First-principles data

the reaction CCO* → CO* + C* on Rh(100) was studied in harmonic transition-state theory on r²SCAN+rVV10//rev-vdW-DF2 (remark: the same calculation in rev-vdW-DF2 missed its lab check on barriers), where its log10 of the forward rate constant in s⁻¹ at 200 °C equals 9.1, its log10 of the forward rate constant in s⁻¹ at 300 °C equals 9.7, its log10 of the forward rate constant in s⁻¹ at 400 °C equals 10.1 and its base-10 logarithm of the per-site reverse rate constant in s⁻¹ at 300 °C and unit coverages equals -1.6.

Within harmonic transition-state theory on optB88-vdW//rev-vdW-DF2, the reaction Hf(HCl)CpNCl2* → HfCpNCl2* + HCl* on Hf/N-terminated HfN(100) (remark: the same calculation in rev-vdW-DF2 missed its lab check on barriers; an adsorbate's ring lies on the surface, and has nearly left its metal; freeing the products takes more than this barrier; only an estimate, as no saddle converged; a reactant or product has no intact minimum) is found to have a log10 of the forward rate constant in s⁻¹ at 200 °C of 10.4, a log10 of the forward rate constant in s⁻¹ at 300 °C of 10.7 and a log10 of the forward rate constant in s⁻¹ at 400 °C of 11.0.

Within harmonic transition-state theory on RPBE//rev-vdW-DF2, the reaction Al(EtCp)(CH3)2* → Al(EtCp)(CH3)* + CH3* on Al-terminated RuAl(100) (remark: an adsorbate's ring lies on the surface, and has nearly left its metal) is found to have a log10 of the forward rate constant in s⁻¹ at 200 °C of 4.6, a log10 of the forward rate constant in s⁻¹ at 300 °C of 6.1 and a log10 of the forward rate constant in s⁻¹ at 400 °C of 7.3.

Within harmonic transition-state theory on optB88-vdW//rev-vdW-DF2, the reaction AlH2(EtCp)* → AlH(EtCp)* + H* on Al/Co-terminated CoAl(110) (remark: the same calculation in rev-vdW-DF2 missed its lab check on barriers; an adsorbate's ring lies on the surface, and has nearly left its metal) is found to have a log10 of the forward rate constant in s⁻¹ at 200 °C of 12.7, a log10 of the forward rate constant in s⁻¹ at 300 °C of 12.8, a log10 of the forward rate constant in s⁻¹ at 400 °C of 12.8 and a base-10 logarithm of the per-site reverse rate constant in s⁻¹ at 300 °C and unit coverages of 13.0.

the reaction N2H4* → NH2NH* + H* on Ru(10-15) precovered with 0.6 cymene per nm² (1.69 nm² cell, cymene: p-cymene) was studied in harmonic transition-state theory on RPBE//rev-vdW-DF2 (remark: the search may have missed a lower arrangement of the layer), where its log10 of the forward rate constant in s⁻¹ at 200 °C equals 7.5, its log10 of the forward rate constant in s⁻¹ at 300 °C equals 8.5, its log10 of the forward rate constant in s⁻¹ at 400 °C equals 9.2 and its base-10 logarithm of the per-site reverse rate constant in s⁻¹ at 300 °C and unit coverages equals 5.9.

the reaction MoOCl3* → MoCl3* + O* on Mo(110) precovered with 7.1 CH3 per nm² (1.12 nm² cell) was studied in harmonic transition-state theory on optB88-vdW//rev-vdW-DF2 (remark: the same calculation in rev-vdW-DF2 missed its lab check on clean surfaces' barriers; the layer rearranges into a higher form than its reference, and a lower one may exist; the saddle has no imaginary mode on a rigid slab; may be too fast, as any rise to the separated fragments isn't counted; further bonds break past the saddle), where its log10 of the forward rate constant in s⁻¹ at 200 °C equals 6.6, its log10 of the forward rate constant in s⁻¹ at 300 °C equals 7.6 and its log10 of the forward rate constant in s⁻¹ at 400 °C equals 8.3.

Within harmonic transition-state theory on optB88-vdW//rev-vdW-DF2, the reaction Ir(CH3C(O)CHC(CH2)O)(acac)2* → Ir(acac)2* + CH3C(O)CHC(CH2)O* on Ir(100) (acac: acetylacetonate) (remark: the same calculation in rev-vdW-DF2 missed its lab check on barriers; the barrier may be too low, as DFT didn't follow the whole path) is found to have a log10 of the forward rate constant in s⁻¹ at 200 °C of 7.1, a log10 of the forward rate constant in s⁻¹ at 300 °C of 8.5, a log10 of the forward rate constant in s⁻¹ at 400 °C of 9.5 and a base-10 logarithm of the per-site reverse rate constant in s⁻¹ at 300 °C and unit coverages of -1.3.

Within harmonic transition-state theory on RPBE//rev-vdW-DF2, the reaction NiCl2* → NiCl* + Cl* on Ni/Si-terminated NiSi(111) precovered with 6.9 Cl per nm² (1.16 nm² cell) (remark: the layer rearranges into a higher form than its reference, and a lower one may exist; the saddle has no imaginary mode on a rigid slab) is found to have a log10 of the forward rate constant in s⁻¹ at 200 °C of 6.5, a log10 of the forward rate constant in s⁻¹ at 300 °C of 7.5, a log10 of the forward rate constant in s⁻¹ at 400 °C of 8.2 and a base-10 logarithm of the per-site reverse rate constant in s⁻¹ at 300 °C and unit coverages of 0.3.

Within harmonic transition-state theory on rev-vdW-DF2, the decomposition Mo(OH)Cl4* → MoCl4* + OH* on MoSi2(110) (tetragonal, Mo/Si-terminated) (remark: this method missed its lab check on barriers) is found to have a log10 of the forward rate constant in s⁻¹ at 200 °C of 4.3, a log10 of the forward rate constant in s⁻¹ at 300 °C of 5.9, a log10 of the forward rate constant in s⁻¹ at 400 °C of 7.0 and a base-10 logarithm of the per-site reverse rate constant in s⁻¹ at 300 °C and unit coverages of 3.2.

the reaction CH2N* → HCN* + H* on Al/Cu-terminated θ-CuAl2(101) was studied in harmonic transition-state theory on optB88-vdW//rev-vdW-DF2 (remark: the same calculation in rev-vdW-DF2 missed its lab check on barriers), where its log10 of the forward rate constant in s⁻¹ at 200 °C equals 2.4, its log10 of the forward rate constant in s⁻¹ at 300 °C equals 4.3, its log10 of the forward rate constant in s⁻¹ at 400 °C equals 5.6 and its base-10 logarithm of the per-site reverse rate constant in s⁻¹ at 300 °C and unit coverages equals 7.0.

the reaction Sc(CH3NC(CH3)NCH2)Cp2* → ScCp2* + CH3NC(CH3)NCH2* on Sc/Si-terminated ScSi(010) (axes c < a < b) was studied in harmonic transition-state theory on RPBE//rev-vdW-DF2 (remark: an adsorbate's ring lies on the surface, and has nearly left its metal; only an estimate, as no saddle converged), where its log10 of the forward rate constant in s⁻¹ at 200 °C equals 3.8, its log10 of the forward rate constant in s⁻¹ at 300 °C equals 5.4 and its log10 of the forward rate constant in s⁻¹ at 400 °C equals 6.5.

Within harmonic transition-state theory on r²SCAN+rVV10//rev-vdW-DF2, the decomposition of adsorbed Si2H6 to adsorbed SiH3SiH2 and adsorbed H on silicon-terminated HfSi(210) (indexed with b < c < a) (remark: the same calculation in rev-vdW-DF2 missed its lab check on barriers; an adsorbate has partly split) is found to have a log10 of the forward rate constant in s⁻¹ at 200 °C of 8.7, a log10 of the forward rate constant in s⁻¹ at 300 °C of 9.5, a log10 of the forward rate constant in s⁻¹ at 400 °C of 10.1 and a base-10 logarithm of the per-site reverse rate constant in s⁻¹ at 300 °C and unit coverages of 6.9.

the reaction Al(CH3)3* → Al(CH3)2* + CH3* on Al/Rh-terminated RhAl(110) precovered with 11.9 F per nm² (surface cell area 1.01 nm²) was studied in harmonic transition-state theory on r²SCAN+rVV10//rev-vdW-DF2 (remark: the same calculation in rev-vdW-DF2 missed its lab check on clean surfaces' barriers; the surface itself rearranges; the layer rearranges into a lower form than its reference; an adsorbed state may be short-lived; it may split as it lands; the layer has a lower arrangement that the search missed; the saddle has no imaginary mode on a rigid slab; counts from the reactant's rearranged layer; may include a further rebuilding of the surface; may be too fast, as any rise to the separated fragments isn't counted), where its log10 of the forward rate constant in s⁻¹ at 200 °C equals 11.0, its log10 of the forward rate constant in s⁻¹ at 300 °C equals 11.2 and its log10 of the forward rate constant in s⁻¹ at 400 °C equals 11.4.

Within harmonic transition-state theory on RPBE//rev-vdW-DF2, Ni(iPr-amd)2* → Ni(CH3CH(CH3)NC(CH3)NC(CH3)CH3)(iPr-amd)* + H* on Al/Ni-terminated NiAl(110) precovered with 7.3 CH3 per nm² (1.64 nm² cell, iPr-amd: N,N'-diisopropylacetamidinate) (remark: may be too fast, as any rise to the separated fragments isn't counted; the reactant is unbound in this method, so this means little) is found to have a log10 of the forward rate constant in s⁻¹ at 200 °C of -4.5, a log10 of the forward rate constant in s⁻¹ at 300 °C of -1.6 and a log10 of the forward rate constant in s⁻¹ at 400 °C of 0.4.

the reaction Ti(N(CH3)2)3(Cp)* → Ti(N(CH3)2)2(Cp)* + N(CH3)2* on Si-terminated TiSi(210) (axes b < c < a) was studied in harmonic transition-state theory on rev-vdW-DF2 (remark: this method missed its lab check on barriers), where its log10 of the forward rate constant in s⁻¹ at 200 °C equals 4.9, its log10 of the forward rate constant in s⁻¹ at 300 °C equals 6.1, its log10 of the forward rate constant in s⁻¹ at 400 °C equals 7.0, its base-10 logarithm of the per-site reverse rate constant in s⁻¹ at 300 °C and unit coverages equals -3.9 and its reactive sticking coefficient at 300 °C (log10) equals -3.3.

Within harmonic transition-state theory on optB88-vdW//rev-vdW-DF2, CH3CH2CH2* → CH3CHCH2* + H* on Pt(111) (remark: the same calculation in rev-vdW-DF2 missed its lab check on barriers) is found to have a log10 of the forward rate constant in s⁻¹ at 200 °C of 6.5, a log10 of the forward rate constant in s⁻¹ at 300 °C of 7.6, a log10 of the forward rate constant in s⁻¹ at 400 °C of 8.4 and a base-10 logarithm of the per-site reverse rate constant in s⁻¹ at 300 °C and unit coverages of 4.9.

HCO* → CH* + O* on δ-Ni2Si(100) (b < a < c), Ni-terminated, 15.3 Si nm⁻² precoverage (surface cell area 1.05 nm²) was studied in harmonic transition-state theory on r²SCAN+rVV10//rev-vdW-DF2 (remark: the same calculation in rev-vdW-DF2 missed its lab check on clean surfaces' barriers), where its log10 of the forward rate constant in s⁻¹ at 200 °C equals 6.4, its log10 of the forward rate constant in s⁻¹ at 300 °C equals 7.6, its log10 of the forward rate constant in s⁻¹ at 400 °C equals 8.5 and its base-10 logarithm of the per-site reverse rate constant in s⁻¹ at 300 °C and unit coverages equals -9.6.

Within harmonic transition-state theory on optB88-vdW//rev-vdW-DF2, the reaction Al(CH3)2Cl* → Al(CH3)Cl* + CH3* on Al/Sc-terminated Al3Sc(111) precovered with 5.2 I per nm² (surface cell area 1.16 nm²) (remark: the same calculation in rev-vdW-DF2 missed its lab check on clean surfaces' barriers; the layer rearranges into a higher form than its reference, and a lower one may exist; may be too fast, as any rise to the separated fragments isn't counted) is found to have a log10 of the forward rate constant in s⁻¹ at 200 °C of 2.6, a log10 of the forward rate constant in s⁻¹ at 300 °C of 4.2 and a log10 of the forward rate constant in s⁻¹ at 400 °C of 5.3.

the decomposition of chemisorbed or physisorbed CHN(CH)CHCHN to surface-bound CHN(C)CHCHN and H on Co/Si-terminated CoSi2(110) was studied in harmonic transition-state theory on optB88-vdW//rev-vdW-DF2 (remark: the same calculation in rev-vdW-DF2 missed its lab check on barriers), where its log10 of the forward rate constant in s⁻¹ at 200 °C equals 3.9, its log10 of the forward rate constant in s⁻¹ at 300 °C equals 5.5 and its log10 of the forward rate constant in s⁻¹ at 400 °C equals 6.7.

CH3CH(C)NCHCNC(CH)CH2(ads) → CH3CH(C)NCHCNCCH2(ads) + CH(ads) on Ni(111) was studied in harmonic transition-state theory on r²SCAN+rVV10//rev-vdW-DF2 (remark: the same calculation in rev-vdW-DF2 missed its lab check on barriers), where its log10 of the forward rate constant in s⁻¹ at 200 °C equals 8.0, its log10 of the forward rate constant in s⁻¹ at 300 °C equals 8.9, its log10 of the forward rate constant in s⁻¹ at 400 °C equals 9.5 and its base-10 logarithm of the per-site reverse rate constant in s⁻¹ at 300 °C and unit coverages equals 11.2.

Within harmonic transition-state theory on r²SCAN+rVV10//rev-vdW-DF2, the reaction Al(CH3CH(CH2)CH3)(iPr-amd)* → Al(iPr-amd)* + CH3CH(CH2)CH3* on Al/Cu-terminated η2-CuAl(001) (axes b < c < a) (iPr-amd: N,N'-diisopropylacetamidinate) (remark: the same calculation in rev-vdW-DF2 missed its lab check on barriers) is found to have a log10 of the forward rate constant in s⁻¹ at 200 °C of 5.7, a log10 of the forward rate constant in s⁻¹ at 300 °C of 7.5, a log10 of the forward rate constant in s⁻¹ at 400 °C of 8.8 and a base-10 logarithm of the per-site reverse rate constant in s⁻¹ at 300 °C and unit coverages of 10.8.

Si3H8* dissociation to SiH3SiH2SiH2* + H* over Br-precovered (8.8 nm⁻²), Si-terminated C54-TiSi2(111) (surface cell area 1.36 nm²) was studied in harmonic transition-state theory on optB88-vdW//rev-vdW-DF2 (remark: the same calculation in rev-vdW-DF2 missed its lab check on clean surfaces' barriers; the surface itself rearranges; the layer rearranges into a lower form than its reference; it may split as it lands; the layer has a lower arrangement that the search missed; counts from the reactant's rearranged layer; the top may be too high, as its layer is in a higher form than the reactant's; the search may have missed a lower arrangement of the layer; may include a further rebuilding of the surface; the layer is metastable), where its log10 of the forward rate constant in s⁻¹ at 200 °C equals -12.3, its log10 of the forward rate constant in s⁻¹ at 300 °C equals -8.1 and its log10 of the forward rate constant in s⁻¹ at 400 °C equals -5.1.

cleavage of CH3CH(CH3)CH3* into CH3CH(CH2)CH3* + H* on a D0₂₃ ZrAl3(110) slab terminated by Al was studied in harmonic transition-state theory on r²SCAN+rVV10//rev-vdW-DF2 (remark: the same calculation in rev-vdW-DF2 missed its lab check on barriers), where its log10 of the forward rate constant in s⁻¹ at 200 °C equals -1.8, its log10 of the forward rate constant in s⁻¹ at 300 °C equals 0.6, its log10 of the forward rate constant in s⁻¹ at 400 °C equals 2.3, its base-10 logarithm of the per-site reverse rate constant in s⁻¹ at 300 °C and unit coverages equals 2.0 and its reactive sticking coefficient at 300 °C (log10) equals -11.7.